DFT results

bare Pt(111) surface, ordered monolayer of the carboxylic acid C11H5F17O2 (R-COOH → RCOO* + ½ H2, R = 1H,1H,2H,2H-perfluorodecyl), 3.75 molecules per nm², 1 per cell
functional: rev-vdW-DF2
number of gauche bonds in the tails: 0 per cell
mean number of bonds to the surface: 2 per molecule
mean bond length from the molecule's O to the surface's Pt: 2.12 Å

amorphous In-Ga-Zn-O (In:Ga:Zn = 3:2:1), O atom (bonded to 2 In and 1 Ga; 2.80 Å from the defect) at an O vacancy (charge 0; the missing O was bonded to 1 In and 2 Ga; nearest metals Ga at 1.5 Å, Ga at 1.7 Å, In at 2.7 Å, Ga at 3.3 Å and Zn at 3.6 Å)
functional: r2SCAN meta-GGA
remark: not checked against measurements; a learned potential made the glass; with the core hole its sign may differ
initial-state O 1s binding-energy shift (relative to its element's mean in the defect-free film): 0.00 eV
initial-state O 1s binding-energy shift (relative to the same atom without the defect): -0.09 eV

oxygen vacancy near the interface between amorphous Al$_2$O$_3$ and ZnO(11$\bar{2}$0), 1.7 Å into the amorphous Al2O3 from interface 1, total charge +2, reaction: H in the O vacancy + H on a nearby anion → the vacancy + H2
functional: HSE06 + transition-state theory with a kT/h prefactor
remark: one path at one site in one model; not checked against measurements
log10 of the zero-point-corrected forward rate per second (at 125 °C): 9.1
log10 of the zero-point-corrected forward rate per second (at 400 °C): 10.9
log10 of the zero-point-corrected reverse rate per second (at 125 °C): 8.3
log10 of the zero-point-corrected reverse rate per second (at 400 °C): 10.4

initially bare amorphous InGaZnO4, after adsorbing 7.7 HBr per nm², removal of one surface atom as GaBr3(g), 1.16 nm² cell
functional: r2SCAN+rVV10
remark: not checked against measurements; a rebuilt layer, which a real surface needn't reach; an upper bound; one patch of a glass that a learned potential made
removal energy (at the easiest site found, with any ligands taken from the surface): 5.03 eV

a-Si:H with 10 at.% H (H$_{12}$Si$_{108}$ model), reaction Si-H + H2S → Si-SH + H2 of one molecule with one Si-H bond, at one 1.49 Å bond picked as typical, with the attacked Si bonded to 2 H and 2 Si, and the leaving H to 1 Si
functional: rev-vdW-DF2 on r2SCAN+rVV10 geometries
remark: barely checked against measurements; a learned potential made the glass; some cells of the glass have a lower form; probably about 0.2 eV too low, to judge by coupled cluster on molecules
transition-state energy (relative to the free gas and the empty glass): 1.54 eV

surface reaction CHNH* → CNH* + H* over θ-CuAl$_2$(101) (Al/Cu termination)
functional: RPBE//rev-vdW-DF2
activation barrier from the adsorbed reactant: 1.73 eV

zinc-blende InP (space group F$\bar{4}$3m), substitutional Ir on the In site (IrIn), in its lowest form at each charge
functional: DD-r2SCAN
remark: the spin is unsure
transition level above valence band (0/-1): 1.05 eV
pressure coefficient of the transition level's height above the valence band (0/-1): 7 meV/GPa
pressure coefficient of the transition level's depth below the conduction band (0/-1): 81 meV/GPa

vertical heterostructure of one PtS$_2$ monolayer on one polar α-In$_2$Se$_3$-type Ga$_2$Te$_3$ monolayer, 2×2 on √3×√3 cells, rotated by 30°, the polar layer strained to fit, the polar layer's dipole towards PtS2, which lies on its fourfold side
functional: rev-vdW-DF2 with spin-orbit coupling
remark: not checked against measurements; rough, as the gap is nearly or fully closed
valence band maximum relative to the vacuum above (at Γ in the supercell's folded zone): -4.822 eV
share of the valence band maximum on layer 1 from the bottom: 100 %
share of the valence band maximum on layer 2 from the bottom: 0.00 %
conduction band minimum relative to the vacuum above (at 0.13 of the way from M to K in the supercell's folded zone): -4.858 eV
share of the conduction band minimum on layer 1 from the bottom: 55 %
share of the conduction band minimum on layer 2 from the bottom: 45 %

amorphous gallium zinc oxide with an atomic Ga:Zn ratio of 2:1, O atom (neighbours Ga at 1.80 Å (which has 4 O), Ga at 1.85 Å (3 O), Zn at 1.92 Å (4 O); 2.8 Å from the defect) at an O vacancy holding one H (charge -1; as H on metal; the missing O was bonded to 3 Ga; nearest metals Ga at 1.6 Å, Ga at 1.7 Å, Ga at 2.2 Å, Zn at 3.3 Å and Ga at 3.5 Å)
functional: r2SCAN meta-GGA
remark: such values missed their lab check; a learned potential made the glass; metals trap two of the electrons
quadrupole coupling C_Q of ¹⁷O: 4.06 MHz
field-gradient asymmetry η: 0.34

third transition state in the aqueous oxidation of the Si-P bond of Si(OH)3-PH2 (a cluster model of phosphorus-doped silicon) by peracetic acid, 3 further explicit waters, etchant at 1 mol/L, multistep oxidation; at this point: Si-P breaks and 4 H transfers
functional: ωB97M-V/SMD//B3LYP-D4
Si-P Wiberg bond order (bond to the leaving group): 0.56
intrinsic atomic orbital charge on the central Si: 1.72 e
intrinsic atomic orbital charge on the leaving P: 0.81 e

amorphous gallium zinc oxide with an atomic Ga:Zn ratio of 5:1, Ga atom (bonded to 5 O; 3.80 Å from the defect) at interstitial H (charge -1; as H on metal; nearest metals Ga at 1.7 Å, Ga at 1.9 Å, Ga at 2.7 Å, Ga at 3.3 Å and Ga at 3.4 Å)
functional: r2SCAN meta-GGA
remark: not checked against measurements; a learned potential made the glass; usually not the lowest form at this charge; without the cell's charged background, about 0.2 eV higher per unit of positive charge; with the core hole its sign may differ
initial-state Ga 1s binding-energy shift (relative to its element's mean in the defect-free film): -0.09 eV
initial-state Ga 1s binding-energy shift (relative to the same atom without the defect): 0.02 eV

wurtzite AlN, substitutional Mo on the Al site (MoAl), charge -1, spin 2, about C1 symmetry, nucleus: Mo with 4 N at 2.11 to 2.18 Å, part of the defect and with the most spin
functional: HSE06 hybrid DFT
remark: transition-metal guests' couplings missed their lab check; the orbital term is left out, and may be large
principal ⁹⁵Mo hyperfine value (smallest in size): 40.3 MHz
principal ⁹⁵Mo hyperfine value (middle in size): 45.1 MHz
principal ⁹⁵Mo hyperfine value (largest in size): 69.1 MHz
core-polarization part of the isotropic ⁹⁵Mo hyperfine coupling: 12.9 MHz

bixbyite In$_2$O$_3$ (space group Ia$\bar{3}$), complex formed by interstitial F and substitutional Zr on the In site (F$_\text{i}$–Zr$_\text{In}$), charge +1, spin 1/2, on the In site with 6 O at a mean 2.19 Å, about C1 symmetry, nucleus: Zr with 6 O at 2.08 to 2.19 Å and 1 F at 2.09 Å, part of the defect, 2.14 Å from the atom with the most spin
functional: PBEsol on HSE06 geometries
remark: a lower, rearranged state exists; the isotropic part is numerically unsure by about 3 MHz; the isotropic part lacks core polarization
isotropic ⁹¹Zr hyperfine coupling a: 8.14 MHz

tetragonal Al$_2$SbAs (space group P$\bar{4}$m2), substitutional Sc on the Al site (ScAl), an ordered alloy
functional: r2SCAN+rVV10
Bader charge of the Sc atom (defect charge 0): 1.63 e

aqueous [Cr(C6H4O2)2(H2O)2]⁻, octahedral, quartet, ligand bound by 4 phenolic O; ligand, in any protonation state: catecholate
functional: ωB97M-V/SMD//B3LYP-D4 with no outer waters
HOMO energy: -7.189 eV
LUMO energy (may be a diffuse state): 0.722 eV
continuum solvation energy: -321.2 kJ/mol
dipole moment (about the center of mass): 9.64 D

hexagonal Al-Ir compound Al$_3$Ir (space group P6$_3$/mmc), isolated [2$\bar{1}$$\bar{1}$0] nanowire with a diameter of 0.85 nm, made, 16 atoms per repeat, as Al12Ir4, 300 K, current along the wire, by projection on atomic spheres
functional: r2SCAN meta-GGA
remark: partly reconstructed from the ideal cut
share of the ballistic conductance (on the undercoordinated atoms): 97.0 %